Compound & Symmetry & Method & Remark & Net magnetic moment [μB/atom] \\
\hline
ZnAl2SiN4 & I-42m & r²SCAN & - & 0.00 \\
orthorhombic Hf$_{3}$O$_{3}$N$_{2}$ & Cmcm & HSE & - & 0.00 \\
InSn2Bi & I-42d & GGA-PBEsol & - & 0.00 \\
monoclinic Cu$_{3}$ZnNi$_{4}$V$_{16}$O$_{48}$ & C2 & HSE & the magnetic order is undecided & 0.15 \\
NaCl-type TiB & - & r²SCAN & - & 0.00 \\
tetragonal PrHfPt & P4/nmm & r²SCAN & 4f moments left out & 0.00 \\
CsCl-type RhZn & - & r²SCAN & - & 0.00 \\
Dy2Sn2O7 & Fd-3m & r²SCAN & 4f moments left out & 0.00 \\